When the reaction Si2* → 2 Si* on Si-terminated tetragonal MoSi2(112) is calculated with r2SCAN+rVV10//rev-vdW-DF2 (remark: not checked against measurements; the surface itself rearranges), the ΔE_rxn (species adsorbed separately) is 0.08 eV.
We ran rev-vdW-DF2 on Mo(110) with adsorbed CH2NH2 and found that its Bader charge on the adsorbate (net) is -0.40 e, its Δφ on adsorption at 1.12 nm² per adsorbate is -0.72 eV and its maximum harmonic vibrational wavenumber of the adsorbate is 3411 cm-1.
We ran r2SCAN+rVV10//rev-vdW-DF2 on the (001) surface of CuAl (C2/m) (outer planes as cut: Al/Cu/Cu/Al2Cu at depths of 0.0/1.2/1.3/2.6 Å, axes: 12.1 × 4.1 × 6.9 Å) (remark: not checked against measurements) and found that its surface formation energy (at mid-range chemical potentials) is 2.20 J m-2.
We ran HSE06 on r2SCAN+rVV10 geometries on rs-GaN with 8.33 cation% Yb (stress-free, one quasi-random Ga44Yb4N48 cell) (remark: this method missed its lab check; 4f levels left out) and found that its theoretical energy gap (counting any defect levels) is 1.86 eV.
We ran DD-PBE0 on N on O's site in amorphous In-Zn oxide (In:Zn = 1:1) (at an O site originally bonded to In at 2.10 Å, In at 2.14 Å, In at 2.17 Å, In at 2.18 Å, Fermi level at the conduction band minimum, against ½N2 and ½O2) (remark: a learned potential made the glass; not checked against measurements, and a related check on crystals missed; a single hole may be bound too weakly; one site in one model) and found that its defect formation energy, q = 0 is 5.03 eV.
We ran r2SCAN on r2SCAN+rVV10 geometries on a Ge atom (bonded to 2 N) of gaseous bis(bis(trimethylsilyl)amido)germanium (Ge(hmds)2) (isolated molecule) and found that its ground-state q_Bader(Ge) is 1.08 e and its QTAIM charge of Ge in the presence of the core hole, including the hole's charge is 1.36 e.
We ran harmonic transition-state theory on RPBE//rev-vdW-DF2 on the reaction Me-amd* + O* → CH3NC(CH3)NCH2* + OH* on Ru(0001) (Me-amd: N,N'-dimethylacetamidinate) and found that its log10 k_fwd (s⁻¹ per site, unit coverages) at 200 °C is -0.5, its log10 k_fwd (s⁻¹ per site, unit coverages) at 300 °C is 1.9, its log10 k_fwd (s⁻¹ per site, unit coverages) at 400 °C is 3.6 and its log10(k_rev/s⁻¹) at 300 °C, per site at unit coverages is 4.2.
We ran r2SCAN+rVV10//rev-vdW-DF2 on the W(CH3C(CH2)(CH3)N) surface species on the (110) facet of W (remark: the same calculation in rev-vdW-DF2 missed its lab check) and found that its formation energy taking W(s), CH4(g), NH3(g) and H2(g) as the reference states is 2.83 eV.
When SiH3N(CH3)2* → N(CH3)2* + SiH3* on Si-terminated TaSi2(10-12) is calculated with harmonic transition-state theory on rev-vdW-DF2 (remark: this method missed its lab check on barriers; the saddle has no imaginary mode on a rigid slab), the base-10 logarithm of the forward reaction rate constant in s⁻¹ at 200 °C is 10.4, the base-10 logarithm of the forward reaction rate constant in s⁻¹ at 300 °C is 10.9, the base-10 logarithm of the forward reaction rate constant in s⁻¹ at 400 °C is 11.2, the log10(k_rev/s⁻¹) at 300 °C, per site at unit coverages is 8.4 and the common logarithm of the reaction probability per molecule striking the surface from the gas at 300 °C is 0.0.
We ran rev-vdW-DF2//r2SCAN+rVV10 on the reaction [C4H9S]* + ZrCl4 → Cl* + [C4H9S]ZrCl3 at a full inhibitor layer of butanethiol (bound by BuSH → C4H9S* + ½ H2; 5.6 per nm²) on bare TiN(100) (1.78 nm² cell) (remark: not checked against measurements; in the adsorbed product the ligand only bridges to the surface; other bonds change too; the reference layer relaxed to a lower form) and found that its reaction energy to the adsorbed products, relative to the separated reactants is 0.97 eV.
When the reaction [C7H17NO2Si]H* + MoCl5 → [C7H17NO2Si]MoCl4* + HCl at a full inhibitor layer of (3-aminopropyl)triethoxysilane (bound by APTES + H* → SiC7H18NO2* + C2H6O; 1.4 per nm²) on amorphous SiO2 with 4.1 OH per nm² (1.45 nm² cell) is calculated with optB88-vdW//r2SCAN+rVV10 (remark: not checked against measurements; an unconfirmed saddle; one patch of a glass that a learned potential made; the slab has a lower form), the TS energy relative to separated reactants is -0.29 eV and the activation energy from the adsorbed state is 0.58 eV.
When an Al interstitial (Al_i) in Al4Ca (No. 139) (in an open site, not as a dumbbell, lowest such form found) is calculated with RPBE + dilute-defect thermodynamics with r2SCAN vibrations (remark: not checked against measurements), the log10 ceq (per lattice site) at 400 °C, stoichiometric composition is -11.8, the log10 ceq (per lattice site) at 400 °C, Al-rich by 0.2 at.% is -11.2 and the log10 ceq (per lattice site) at 400 °C, Ca-rich by 0.2 at.% is -14.4.
When an O atom (bonded to 1 Ga and 2 Zn; to 2 Ga and 2 Zn without the defect; 2.43 Å from the defect) at interstitial H (charge -1; as a hydroxyl; nearest metals Zn at 2.4 Å, Zn at 2.4 Å, In at 2.6 Å, In at 2.7 Å and In at 2.9 Å) in amorphous In-Ga-Zn-O (In:Ga:Zn = 3:1:2) is calculated with LAK on r2SCAN geometries (remark: such values missed their lab check; a learned potential made the glass; the structure isn't a minimum in HSE06; it may ionize in a larger cell; metals trap two of the electrons, and in HSE06 such forms are almost never as stable as charge +1; includes a lasting rearrangement of the glass; the sign means little, as η is near 1), the ¹⁷O quadrupolar coupling constant C_Q is -3.30 MHz.
When Co(C2H4)Cl(a) → CoCl(a) + C2H4(a), CoAl(110), Al/Co termination is calculated with optB88-vdW//rev-vdW-DF2 (remark: the same calculation in rev-vdW-DF2 missed its lab check), the activation energy (Ea) relative to the adsorbed reactant state is 0.39 eV.
We ran PBEsol on CaTiO3 (perovskite) ((111) film at +2% biaxial strain, space group Pc, pseudocubic axes a ≤ b ≤ c, single domain at 0 K and fixed strain) (remark: the same calculation in r2SCAN+rVV10 missed its lab check; seems to include a switch that may be irreversible; the cell is polar, so this may be a frozen ferroelectric's response; r2SCAN+rVV10 missed a lab check of how strain shifts anatase's soft mode; r2SCAN+rVV10 overestimates undoped CaTiO3's permittivity) and found that its out-of-plane polarization change ΔP⊥ under a field of 1 MV/cm applied in the softer sense is 26.90 μC/cm² and its out-of-plane Wst at 1 MV/cm (softer field polarity) is 11.85 J/cm³.
We ran HSE06 + a hydrogenic model with r2SCAN's band mass on an In-on-Cd substitution (In_Cd) in hexagonal CdS (remark: this method missed its lab check) and found that its donor level (1+/0) above Ev is 2.20 eV and its donor level (1+/0) below Ec is 0.03 eV. Experiment gives CdS (P63mc) a defect level below the conduction band of 33.8 meV (for In, donor, Cd site) and a defect level below the conduction band of 0.03 eV (for In, donor, on Cd site).